Calculated properties

RPBE//rev-vdW-DF2 predicts that the splitting of surface-bound SiF₄ into adsorbed SiF₃ and one fluorine adatom on the silicon-terminated (101̄2) face of NbSi₂ precovered with 5.2 chlorine atoms per square nanometer (simulation cell of 1.53 nm² in the surface plane) (remark: not checked against measurements) has a reaction energy (each species adsorbed separately) of -0.20 eV.
rev-vdW-DF2//r2SCAN+rVV10 gives the reaction N-H* + In(NMe2)3 → N-In(NMe2)2* + HNMe2 (first ligand exchange) on (0001) surface of β-Si₃N₄ covered with NH₂ (6.0 nm⁻²) and NH (6.0 nm⁻²) (periodic cell with a 1.50 nm² cross section) (remark: not checked against measurements) an adsorption energy before reaction (negative if bound) of -1.23 eV, a reaction energy (from the separated reactants to the separated products) of -1.05 eV, a reaction energy (from the separated reactants to the separated products, at the best site found) of -1.23 eV, a reaction energy (from the separated reactants to the adsorbed products, before desorption) of -1.55 eV and a desorption energy of the gaseous product of 0.50 eV.
r2SCAN+rVV10 gives a shorted FeCAP made of (001)-oriented Pca21 HfO₂ and (111)-oriented, titanium-terminated TiN electrodes (8 cation planes thick, rock-salt TiN strained to fit the film, abrupt single-domain model, polarization counted from cubic fluorite, with 1/2 O removed and 1/2 N added for each outermost cation at its top interface, at the bottom electrode) (remark: this method missed its lab check; a band edge is near the Fermi level in r2SCAN+rVV10, so carriers may spill into the film; electrons in the film probably pin an interface's barrier; includes any change in the interface's bonding) a change in the electron barrier on polarization switching (pointing away from the electrode minus toward it) of -0.24 eV.
LAK on r2SCAN geometries gives an O atom (bonded to 3 In; 3.65 Å from the defect) at interstitial H (charge +1; as a hydroxyl; nearest metals In at 2.6 Å, Zn at 2.7 Å, In at 2.8 Å, In at 2.8 Å and Ga at 2.9 Å) in amorphous indium gallium zinc oxide with an atomic ratio of In:Ga:Zn = 5:1:6 (remark: such values missed their lab check; a learned potential made the glass) a quadrupole coupling C_Q of ¹⁷O of 4.49 MHz.
rev-vdW-DF2 predicts that the band of the rock of CH3 bonded to Si (mixed with the wag of SiH2 bonded to C and Ge; 2 modes per cell) at the reacting site after the step SiH3CH3(g) → SiH2CH3* + H* (at the two atoms of one dimer (bare Ge and bare Ge)) on bare germanium (001) surface with a 2×1 reconstruction (lateral cell size 2.6 nm²) (remark: the product may have lower forms) has a harmonic wavenumber (intensity-weighted mean) of 831 cm-1.
r²SCAN gives a Re-for-Si substitution (Re_Si) in WSi₂ (I4/mmm) (remark: not checked against measurements; may not be converged with the cell's size) a solution energy (against bulk Re and bulk Si) of 4.02 eV.
r2SCAN+rVV10 on r2SCAN geometries predicts that cleavage through a sheet of Mo on Rh sites in the (111) plane of Rh (Fm-3m) (4.0 Mo per nm² or 1 per 4 primitive cells of the plane, neutral cell, cut between atomic planes 2.19 Å apart) (remark: the same calculation in r2SCAN missed its lab check; r2SCAN probably overstates the clean faces' magnetism) has a change in the relaxed work of separation per Mo atom (its segregation energy from the crystal to the new surface, negative if it embrittles) of 0.42 eV and a relative change in the relaxed work of separation (from the pure crystal's) of 5.1 %.
HSE06-D3(BJ)//r2SCAN+rVV10 with a CCSD(T) cluster correction predicts that the reaction O-MoCl4* + H2O2 → O-MoCl3(OOH)* + HCl (co-reactant's ligand exchange; following O-H* + MoCl5 → O-MoCl4* + HCl; the grafted Mo is bonded to one O of the surface) on low-cristobalite SiO₂(101) with 4.9 single silanol groups per square nanometre (1.63 nm² slab cell) (remark: not checked against measurements; other bonds change too) has a reaction energy (from the separated reactants to the separated products) of 0.11 eV, a reaction energy (from the separated reactants to the adsorbed products, before desorption) of -0.20 eV and a desorption energy of the gaseous product of 0.32 eV.
PBEsol ΔSCF on r2SCAN geometries predicts that a Hf-for-Al substitution neighboring a Ca-for-La substitution (Hf_Al–Ca_La) in rhombohedral LaAlO₃ (R3̄c) (charge 0, atom: Ca with 12 O at 2.45 to 3.06 Å and 1 Al at 3.11 Å, part of the defect) (remark: such values missed their lab check, which had only other elements) has a core-level Ca 2p binding-energy shift (relative to Ca on La's site at charge -1) of 0.11 eV.
r²SCAN gives a Ge dangling bond (backed by three Ge) near the interface of GeO2 on Ge(001) (0.9 Å into the Ge from interface 1, total charge 0, reaction: Ge• + H2O → Ge-OH + H) (remark: one path at one site in one model; the bonds that change differ from those named; the released atom ends up bonded, not free; may include a change elsewhere in the stack; not checked against measurements) a reverse barrier of 0.39 eV.
ωB97M-V/SMD//B3LYP-D4 gives the aqueous Zr(OH)₃-OZr(OH)₃ + OH⁻ reaction (Zr–O cleavage, ZrO₂ cluster model) (explicit solvation by 3 extra waters, 1 molar etchant, hydrolytic mechanism) (remark: this method missed its lab check; the metal has fewer neighbors than in many solids, so may react far more easily than its film; the metal may hold too few waters; ωB97M-V's barriers on metals are below measured ones; forms with a further bridge, which can be much lower, were left out) a Gibbs energy barrier at 25 °C (largest rise from the reactants or any minimum reached first) of 47.3 kJ/mol and a log10 of the Eyring rate per bond in s⁻¹ (25 °C, 1 mol/L of etchant) of 4.5.
r²SCAN gives an In atom (neighbours O at 2.10, 2.11, 2.20 and 2.21 Å; H at 1.82 Å; nearest metal In at 3.24 Å; 1.82 Å from the defect) at an O vacancy with one H 3.9 Å away (charge +1; as H on metal; the missing O was bonded to 1 In and 3 Zn; the metals nearest to the vacant site are Zn at 2.0 Å, Zn at 2.1 Å, Zn at 2.4 Å, In at 2.5 Å and In at 3.0 Å) in amorphous indium gallium zinc oxide with an atomic ratio of In:Ga:Zn = 3:1:1 (remark: not checked against measurements; a learned potential made the glass; without the cell's charged background, about 0.2 eV higher per unit of positive charge; with the core hole its sign may differ) an initial-state In 1s binding-energy shift (relative to its element's mean in the defect-free film) of 0.44 eV and an initial-state In 1s binding-energy shift (relative to the same atom without the defect) of 0.35 eV.
r2SCAN+rVV10 gives the reaction Si-C + HBr → Si-Br + H-C of one molecule with one Si-C bond in hydrogenated amorphous silicon carbide (SiC:H) with 42% H (modelled as Si40C44H60) (at one 1.88 Å bond picked as typical, with the attacked Si bonded to 3 C and 1 Si, and the leaving C to 2 H and 2 Si at angles of 101°, 113° and 116° to the bond) (remark: this method missed its lab check on reaction energies; the glass is a bond-switching model) a reaction energy (from the free gas and the empty glass, negative if favourable) of 0.28 eV.
r²SCAN gives an In atom (with a share of the trapped electrons; neighbours O at 2.14, 2.20, 2.21, 2.24 and 2.65 Å; nearest metal In at 2.67 Å; 5.9 Å from the defect) at interstitial H (charge -1; as a hydroxyl; nearest metals Ga at 2.4 Å, Zn at 2.4 Å, In at 2.5 Å, In at 2.8 Å and Ga at 3.3 Å) in a-InGaZnO₄ (cooling rate 3 K/ps) (remark: a learned potential made the glass; it may ionize in a larger cell; metals trap two of the electrons, and in HSE06 such forms are almost never as stable as charge +1; includes a lasting rearrangement of the glass) a gain of s electrons in the atom's sphere (relative to the same atom without the defect) of 0.20.
RPBE gives an isolated Zr adatom at the A step of stepped Co(0001) (square microfacet) (remark: the same calculation in r2SCAN+rVV10 missed its lab check on barriers) a hopping barrier on the upper terrace of 0.164 eV, a hopping barrier along the step's foot of 0.171 eV, a barrier for descending the step by a hop, from its upper edge of 0.680 eV, a Ehrlich-Schwoebel barrier by a hop (descent saddle less terrace saddle) of 0.934 eV, a barrier for descending the step by exchange, from its upper edge of 0.303 eV and a Ehrlich-Schwoebel barrier by exchange (descent saddle less terrace saddle) of 0.558 eV.
optB86b-vdW on r2SCAN geometries predicts that a Ga interstitial (Gaᵢ) in MoP (P6̄m2) (remark: not checked against measurements) has a solution energy (against bulk Ga) of 5.49 eV.